Calculated properties

[r²SCAN] tetragonal TiLaO₂Se [No. 123], in the unit cell of LaTiO₂S: mean distance to the nearest neighbour = 2.238 Å, mean distance from the Se site to its 2 nearest neighbours = 2.383 Å
[PBE+D3(BJ)] hexagonal NbMoS₄ [No. 187], in the unit cell of MoReS₄: mean distance to the nearest neighbour = 2.413 Å, mean distance from the Nb site to its 6 nearest neighbours = 2.431 Å
[PBE+D3(BJ)] 2H-WSSe [P63mc], +2% biaxial strain in the (0001) plane, other dimensions held: mean distance to the nearest neighbour = 2.466 Å, shortest distance from S to its first shell of neighbours = 2.427 Å, longest distance from S to its first shell of neighbours = 2.427 Å
[PBE+D3(BJ)] trigonal Al₂K₂SSe₃ [No. 156], in the unit cell of Tl₂Al₂SSe₃: mean distance to the nearest neighbour = 2.448 Å, mean distance from the K site to its 4 nearest neighbours = 3.116 Å
[GGA-PBEsol] orthorhombic Al₃CdPd₂ [No. 42], in the unit cell of Pd₂InAl₃: mean distance to the nearest neighbour = 2.620 Å, mean distance from the Cd site to its 15 nearest neighbours = 3.090 Å
[r²SCAN] tetragonal ordered PbSe₀.₅S₀.₅ [No. 115], in the unit cell of Hg₂SeS: mean distance to the nearest neighbour = 2.597 Å, mean distance from the Pb site to its 4 nearest neighbours = 2.628 Å
[GGA-PBE] Ti3Co3Si2Ge [P-6], +2% biaxial strain in the (0001) plane, other dimensions held: mean distance to the nearest neighbour = 2.455 Å, shortest distance from Ti to its first shell of neighbours = 2.592 Å, longest distance from Ti to its first shell of neighbours = 3.269 Å
[GGA-PBEsol] tetragonal ZrHfPb₂O₆ [No. 99], (100) in-plane biaxial strain of +2%, no out-of-plane cell relaxation: mean distance to the nearest neighbour = 2.140 Å, shortest distance from Pb to its first shell of neighbours = 2.540 Å, longest distance from Pb to its first shell of neighbours = 2.565 Å
[GGA-PBEsol] monoclinic ordered In₀.₂₅Sc₀.₇₅N [No. 6], in the unit cell of InGa₃N₄: mean distance to the nearest neighbour = 1.985 Å, mean distance from the Sc site to its 4 nearest neighbours = 1.985 Å
[GGA-PBE] HfTiO4 [C2/m], +3% biaxial strain in the (010) plane, other dimensions held: mean distance to the nearest neighbour = 1.981 Å, shortest distance from O to its first shell of neighbours = 1.885 Å, longest distance from O to its first shell of neighbours = 2.189 Å
[GGA-PBE] trigonal AgLaOS [No. 156], (0001) in-plane biaxial strain of +1.6%, no out-of-plane cell relaxation: mean distance to the nearest neighbour = 2.462 Å, shortest distance from O to its first shell of neighbours = 2.462 Å, longest distance from O to its first shell of neighbours = 2.462 Å
[GGA-PBEsol] LaRu2P2 [I4/mmm], on the lattice of LaNi2P2: mean distance to the nearest neighbour = 2.454 Å, mean distance from the Ru site to its 4 nearest neighbours = 2.306 Å
[GGA-PBEsol] CaF2-type Ga₂Pt: mean distance to the nearest neighbour = 2.568 Å, lattice constant a = 5.931 Å, mean distance from the Ga site to its 4 nearest neighbours = 2.568 Å [experiment: a = 5.92 Å (fluorite, 298 K)]
[r²SCAN] tetragonal Cu₂S, [110] axis strained by +1%, remaining dimensions unchanged: mean distance to the nearest neighbour = 2.279 Å, shortest distance from Cu to its first shell of neighbours = 2.278 Å, longest distance from Cu to its first shell of neighbours = 2.741 Å
[GGA-PBEsol] cubic SnNi₄Lu [No. 216], (001) in-plane biaxial strain of +1%, no out-of-plane cell relaxation: mean distance to the nearest neighbour = 2.583 Å, shortest distance from Ni to its first shell of neighbours = 2.444 Å, longest distance from Ni to its first shell of neighbours = 2.463 Å
[r²SCAN] β-Mn2V2O7 [C2/m], +3% biaxial strain in the (100) plane, other dimensions held: mean distance to the nearest neighbour = 1.815 Å, shortest distance from Mn to its first shell of neighbours = 2.119 Å
[GGA-PBE] hexagonal WN [No. 194], [11̄00] axis strained by +2.25%, remaining dimensions unchanged: mean distance to the nearest neighbour = 2.186 Å, shortest distance from W to its first shell of neighbours = 2.165 Å, longest distance from W to its first shell of neighbours = 2.253 Å
[GGA-PBEsol] monoclinic HfO₂, (010) in-plane biaxial strain of +1%, no out-of-plane cell relaxation: mean distance to the nearest neighbour = 2.080 Å, shortest distance from O to its first shell of neighbours = 2.045 Å, longest distance from O to its first shell of neighbours = 2.254 Å
[LDA] orthorhombic NiCoWMn [No. 69], (001) in-plane biaxial strain of +1.5%, no out-of-plane cell relaxation: mean distance to the nearest neighbour = 2.412 Å, shortest distance from W to its first shell of neighbours = 2.438 Å, longest distance from W to its first shell of neighbours = 2.758 Å
[GGA-PBEsol] Ni6SiGe2 [P-6], on the lattice of Pd6SiGe2: mean distance to the nearest neighbour = 2.420 Å, mean distance from the Ni site to its first shell of neighbours = 2.666 Å
[GGA-PBEsol] MoNbN2 [P4/mmm], on the lattice of HfNbN2: mean distance to the nearest neighbour = 2.219 Å, mean distance from the Mo site to its 6 nearest neighbours = 2.219 Å
[r2SCAN+rVV10] Sn2BiTaO6 [Pmm2], on the lattice of Pb2BiTaO6: mean distance to the nearest neighbour = 2.059 Å, mean distance from the Sn site to its 6 nearest neighbours = 2.536 Å
[GGA-PBE] orthorhombic TaKO₃ [No. 38] (remark: doubtful): mean distance to the nearest neighbour = 2.148 Å
[r²SCAN] tetragonal AgKO [No. 139], shear strain of +1.5% between the [110] and [001] directions: mean distance to the nearest neighbour = 2.261 Å, shortest distance from Ag to its first shell of neighbours = 2.052 Å, longest distance from Ag to its first shell of neighbours = 2.052 Å
[r²SCAN] cubic AlB₃Sb₄ [No. 215], shear strain of +4.5% between the [001] and [110] directions: mean distance to the nearest neighbour = 2.346 Å, shortest distance from B to its first shell of neighbours = 2.312 Å, longest distance from B to its first shell of neighbours = 2.381 Å
[GGA-PBE] tetragonal ordered PbS₀.₂Te₀.₈ [No. 139], [100] axis strained by +3%, remaining dimensions unchanged: mean distance to the nearest neighbour = 3.151 Å, shortest distance from S to its first shell of neighbours = 2.974 Å, longest distance from S to its first shell of neighbours = 3.287 Å
[GGA-PBE] Pb2CdF6 [I4/mmm], on the lattice of Pb2ZnF6: mean distance to the nearest neighbour = 2.276 Å, mean distance from the Cd site to its 6 nearest neighbours = 2.100 Å
[GGA-PBE] monoclinic B₃As₃N₈ [No. 6], in the unit cell of B₃V₃N₈: mean distance to the nearest neighbour = 1.649 Å, mean distance from the As site to its 4 nearest neighbours = 1.814 Å
[GGA-PBE] Pt3NiGe2Si2 [Pm], +3.6% uniaxial strain along [010], other dimensions held: mean distance to the nearest neighbour = 2.436 Å, shortest distance from Ni to its first shell of neighbours = 2.446 Å, longest distance from Ni to its first shell of neighbours = 3.027 Å
[GGA-PBE] SrBi2O4, sheet, +0.75% biaxial strain in its plane: mean distance to the nearest neighbour = 2.148 Å, height between the outermost atoms = 6.433 Å, shortest distance from Bi to its first shell of neighbours = 2.042 Å, longest distance from Bi to its first shell of neighbours = 2.307 Å
[r2SCAN+rVV10] trigonal Re₂SSeTe₂ [No. 156], in the unit cell of W₂SSeTe₂: mean distance to the nearest neighbour = 2.539 Å, mean distance from the Re site to its 6 nearest neighbours = 2.588 Å
[GGA-PBEsol] NiTiSb [F-43m], on the lattice of NiMnSb: mean distance to the nearest neighbour = 2.519 Å, mean distance from the Ti site to its 4 nearest neighbours = 2.519 Å